Q: What does hybrid DFT (HSE06) give for a neutral Sc-on-Pt antisite (4-fold site) in La2ScPt3Si4 in P-4m2 (30-atom cell, from the pure elements) (remark: doubtful: it includes the strain energy of another functional's geometry)?
A: The E_f is 1.68 eV.

Task: estimate the SCAN result for neutral antisite Mg on the Zn sublattice in Mg2CoZn3 in R-3m (24-atom cell, chemical potentials of the pure elements) (remark: doubtful: it includes the strain energy of another functional's geometry).
Answer: E_f 0.64 eV